First-principles data

A neutral H interstitial in MgAu6Ag (P-6m2) (24-atom cell) was studied in r²SCAN+SOC, where its density of states within about 0.4 eV of the Fermi level equals 0.292 states/eV per atom.
tetragonal intermetallic RuCo$_{2}$Ni (P4/mmm, tetragonal) was studied in SevenNet-l3i5 (machine-learned potential), where its shear modulus (Hill average) equals 110.2 GPa, its Young's modulus (Hill average) equals 291.4 GPa, its elastic constant C11 equals 342.2 GPa, its elastic constant C12 equals 230.4 GPa, its elastic constant C13 equals 230.6 GPa and its elastic constant C33 equals 388.9 GPa.